Calculated properties

## (100)-oriented Ti6CN2O3 surface in C2/m, monoclinic, 6.4 Å thick film
HSE06 results
work function: 2.14 eV

## (11-20)-oriented InGeTe2 surface in R-3m, rhombohedral, 6.4 Å thick film
r2SCAN results
work function: 4.73 eV

## Ti3Mo2, film, in (0001) orientation,, t_film ≈ 9 Å, surface ∥ parent {111}_cubic, outermost Ti → V
LDA results
remark: doubtful
work function: 4.42 eV

## In3Ga3SSe5, gallium-site lead (next to 1 In, 2 S and 1 Se) in a sheet, on 1 of 9 sublattice sites
r2SCAN+rVV10 results
work function: 5.09 eV